Formula; System; Functional; Remark; Average H–Al ICOHP of added H bonded to 2 Al [eV]; Mean BO(H–Al) by ICOBI, added H bonded to 2 Al
Al(110) surface carrying 6.7 adsorbed hydrogen atoms per nm², with no termination before adsorption; 0.90 nm^2 surface supercell; r2SCAN+rVV10; "a rebuilt layer, which a real surface needn't reach; from a provisional projection"; -3.21; 0.41